Q: What does DFT-PBEsol give for hexagonal Al5 Ca2 Sn1 Sr3 in P$\bar{6}$m2?
A: The formation energy is -0.35 eV per atom.

Task: estimate the hybrid DFT (HSE06) result for tetragonal Fe2 Mn2 Ni1 Pd2 in I4mm (remark: doubtful: it includes the strain energy of another functional's geometry).
Answer: formation energy 0.15 eV per atom

Task: estimate the PET-OMat-S (machine-learned potential) result for tetragonal Co1 Ge2 Ti1 in P4/nmm.
Answer: formation energy -0.42 eV per atom

Q: What does PET-OMat-S (machine-learned potential) give for trigonal Cl6 K1 Li1 Pd1 in P312?
A: The formation energy is -1.26 eV per atom.

Q: What does DFT (r2SCAN) give for CoPtCu in I4mm?
A: The formation energy is -0.04 eV per atom.

Q: What does SevenNet-l3i5 (machine-learned potential) give for tetragonal Sb5 Sc1 Y4 in I4/m?
A: The formation energy is -1.12 eV per atom.

Task: estimate the DFT-PBEsol result for monoclinic In1 Na5 S4 in P2$_1$/m.
Answer: formation energy -1.03 eV per atom

Q: What does DFT (r2SCAN) give for monoclinic Bi1 Li1 Sr1 Te3 in P2$_1$/m?
A: The formation energy is -1.04 eV per atom.

Q: What does DFT (r2SCAN) give for Hf3Fe in Cmcm?
A: The formation energy is -0.01 eV per atom.

Task: estimate the rVV10 result for monoclinic Bi1 Sb3 Se4 Te2 in Cm.
Answer: formation energy -0.21 eV per atom

Task: estimate the MACE-MPA-0 (machine-learned potential) result for triclinic As1 Mn1 S2 Se2 in P$\bar{1}$ (remark: doubtful: it includes the strain energy of another functional's geometry).
Answer: formation energy -0.28 eV per atom

Q: What does rev-vdW-DF2 give for monoclinic S1 Se6 Te1 Zr4 in Pm?
A: The formation energy is -1.34 eV per atom.

Task: estimate the r2SCAN+D3(BJ)-ATM result for rhombohedral Ga1 In6 N7 in R$\bar{3}$.
Answer: formation energy 0.01 eV per atom

Q: What does r2SCAN+rVV10 give for NiCu4 in I4/m?
A: The formation energy is 0.02 eV per atom.

Q: What does r2SCAN+rVV10 give for rhombohedral Al1 Pd2 Sc4 in R$\bar{3}$m (remark: doubtful: it includes the strain energy of another functional's geometry)?
A: The formation energy is -0.62 eV per atom.

Task: estimate the DFT-PBEsol result for orthorhombic Al1 Ga2 Gd3 Ni3 in Amm2.
Answer: formation energy -0.63 eV per atom

Q: What does PET-MAD-S 1.6 (machine-learned potential) give for tetragonal Si2 Ti3 in P4/mbm?
A: The formation energy is -0.82 eV per atom.

Q: What does hybrid DFT (HSE06) give for tetragonal Co3 Mo1 Ti4 in P4/mmm (remark: doubtful: it includes the strain energy of another functional's geometry)?
A: The formation energy is -0.09 eV per atom.

Q: What does r2SCAN+SOC give for hexagonal Hf3 In3 Ti2 in P6$_3$/mcm (remark: doubtful: it includes the strain energy of another functional's geometry)?
A: The formation energy is -0.23 eV per atom.

Q: What does vdW-DF3-opt2 give for trigonal Li2 Nb2 S1 Se3 in P3m1 (remark: doubtful: it includes the strain energy of another functional's geometry)?
A: The formation energy is -1.21 eV per atom.

Q: What does rVV10 give for a freestanding sheet of rhombohedral Pt1 S1 Se1 in R$\bar{3}$m (1 layer)?
A: The formation energy is -0.27 eV per atom.

Task: estimate the MACE-MPA-0 (machine-learned potential) result for orthorhombic Ge1 O6 Ti2 in C222.
Answer: formation energy -2.72 eV per atom

Q: What does GAM give for TiAl2Cu2 in R-3m (remark: doubtful: it includes the strain energy of another functional's geometry)?
A: The formation energy is -0.12 eV per atom.

Task: estimate the BEEF-vdW result for hexagonal N1 Ti1 Zr2 in P6$_3$/mmc (remark: doubtful: it includes the strain energy of another functional's geometry).
Answer: formation energy -0.78 eV per atom